formula & symmetry & system & theory & result \\
\hline
W$_{3}$TaS$_{7}$Se & P3m1 & ε$_{biax}$ = +3% in the (0001) plane, all other strains zero & PBE+D3(BJ) & mean distance to the nearest neighbour 2.455 Å; shortest distance from W to its first shell of neighbours 2.430 Å; longest distance from W to its first shell of neighbours 2.548 Å \\
Ga$_{3}$Sc$_{2}$YN$_{6}$ & P3m1 & lattice fixed to that of YSc$_{2}$In$_{3}$N$_{6}$ & DFT (PBEsol) & mean distance to the nearest neighbour 2.260 Å; mean distance from the Ga site to its 6 nearest neighbours 2.283 Å \\
WSTe & R3m & ε$_{biax}$ = +1% in the (0001) plane, all other strains zero & PBE+D3(BJ) & mean distance to the nearest neighbour 2.530 Å; shortest distance from S to its first shell of neighbours 2.434 Å; longest distance from S to its first shell of neighbours 2.434 Å \\
ScSbSTe$_{2}$ & - & isolated sheet & DFT (PBE) & mean distance to the nearest neighbour 2.824 Å; height between the outermost atoms 6.805 Å; lattice constant a 4.109 Å; mean distance from the Sc site to its 3 nearest neighbours 2.557 Å \\
Cd$_{4}$Pt$_{3}$ & C2/m & ε$_{biax}$ = -1.5% in the (001) plane, all other strains zero & DFT (PBE) & mean distance to the nearest neighbour 2.724 Å; shortest distance from Pt to its first shell of neighbours 2.699 Å; longest distance from Pt to its first shell of neighbours 2.859 Å \\
MnLi$_{2}$N$_{2}$ & P$\bar{3}$m1 & +1.5% strain along the [1$\bar{1}$00] axis, no transverse cell relaxation & r2SCAN meta-GGA & mean distance to the nearest neighbour 1.952 Å; shortest distance from Li to its first shell of neighbours 1.929 Å; longest distance from Li to its first shell of neighbours 1.937 Å \\
NiCoSi$_{2}$As$_{2}$ & R3m & strained +2.4% in shear between [1$\bar{1}$00] and [11$\bar{2}$0] & DFT (PBE) & mean distance to the nearest neighbour 2.385 Å; shortest distance from Si to its first shell of neighbours 2.336 Å; longest distance from Si to its first shell of neighbours 2.917 Å \\
Ba2ZrPbO6 & Fm-3m & +1.5% biaxial strain in the (111) plane, other dimensions held & r2SCAN meta-GGA & mean distance to the nearest neighbour 2.292 Å; shortest distance from Ba to its first shell of neighbours 3.013 Å; longest distance from Ba to its first shell of neighbours 3.047 Å \\
Al$_{4}$ZnCdO$_{8}$ & Cm & strained +1.12% in shear between [010] and [100] & DFT (PBEsol) & mean distance to the nearest neighbour 1.912 Å; shortest distance from Zn to its first shell of neighbours 1.945 Å; longest distance from Zn to its first shell of neighbours 1.992 Å \\
Ni$_{4}$Pd$_{4}$PtFe$_{3}$ & Pmm2 & strained +0.75% in shear between [100] and [010] & DFT (PBE) & mean distance to the nearest neighbour 2.581 Å; shortest distance from Pd to its first shell of neighbours 2.632 Å; longest distance from Pd to its first shell of neighbours 2.786 Å \\
RhBi2 & P21/c & +3% biaxial strain in the (001) plane, other dimensions held & r2SCAN meta-GGA & mean distance to the nearest neighbour 2.756 Å; shortest distance from Rh to its first shell of neighbours 2.725 Å; longest distance from Rh to its first shell of neighbours 2.856 Å \\
Nb$_{5}$C$_{2}$N$_{3}$ & R$\bar{3}$m & ε$_{biax}$ = +1% in the (10$\bar{1}$0) plane, all other strains zero & DFT (PBE) & mean distance to the nearest neighbour 2.212 Å; shortest distance from C to its first shell of neighbours 2.191 Å; longest distance from C to its first shell of neighbours 2.201 Å \\
Al$_{3}$Hf$_{2}$C$_{4}$ & P6$_{3}$/mmc & lattice fixed to that of Ti$_{2}$Al$_{3}$C$_{4}$ & DFT (PBE) & mean distance to the nearest neighbour 2.044 Å; mean distance from the Hf site to its 6 nearest neighbours 2.323 Å \\
PtNi3Ge2Si2 & Pm & +4.5% biaxial strain in the (001) plane, other dimensions held & DFT (PBEsol) & mean distance to the nearest neighbour 2.374 Å; shortest distance from Si to its first shell of neighbours 2.284 Å; longest distance from Si to its first shell of neighbours 2.913 Å \\
PbCrTe3 & - & sheet & DFT (PBEsol) & mean distance to the nearest neighbour 2.758 Å; height between the outermost atoms 3.444 Å; lattice constant a 6.991 Å; mean distance from the Pb site to its 4 nearest neighbours 2.928 Å \\
PbCo$_{4}$Fe$_{2}$Si & R$\bar{3}$m & ε$_{biax}$ = +1% in the (0001) plane, all other strains zero & DFT (PBE) & mean distance to the nearest neighbour 2.384 Å; shortest distance from Si to its first shell of neighbours 2.261 Å; longest distance from Si to its first shell of neighbours 2.466 Å \\